Calculated properties

FeAl₇(BAs₄O₁₆)(AsO₄)₅ (space group C2) / r²SCAN+U / ρ_calc 3.45 g/cc / E_hull (compound itself excluded from the hull) 14 meV per atom
ZnIn₂SiP₄ (space group Pc) / r²SCAN+rVV10 / ρ_calc 4.24 g/cc / E_hull (compound itself excluded from the hull) 14 meV per atom / cohesive energy Ec 3.61 eV/atom
YZrAs (space group P4/nmm) / DFT-r2SCAN / ρ_calc 6.29 g/cc / E_hull (compound itself excluded from the hull) 73 meV per atom / cohesive energy Ec 5.36 eV/atom / density of states at the Fermi level 0.53 per eV per atom
Ni₈Cu₆Sb₅ (space group I-4) / DFT-r2SCAN / ρ_calc 9.39 g/cc / E_hull (compound itself excluded from the hull) 76 meV per atom / cohesive energy Ec 3.92 eV/atom / density of states at the Fermi level 0.40 per eV per atom
montroydite (HgO) / r²SCAN+rVV10 / ρ_calc 11.23 g/cc / cohesive energy Ec 2.24 eV/atom; vs observed: density 11.14 g/cm³ (montroydite, orthorhombic), cohesive energy 401.32 kJ/mol, or 2.0797 eV per atom (enthalpy of atomisation at 298.15 K)
La₂ThHfO₇ (space group Cmcm) / r²SCAN+rVV10 / ρ_calc 8.06 g/cc / E_hull (compound itself excluded from the hull) 60 meV per atom / cohesive energy Ec 7.67 eV/atom
KPt₅ (space group P6/mmm) / DFT-r2SCAN / ρ_calc 15.09 g/cc / cohesive energy Ec 5.00 eV/atom / density of states at the Fermi level 0.79 per eV per atom
ordered Cd₀.₇₅Zn₀.₂₅O (space group Pmn2₁) / r²SCAN+rVV10 / ρ_calc 6.52 g/cc / E_hull (compound itself excluded from the hull) 89 meV per atom / cohesive energy Ec 3.45 eV/atom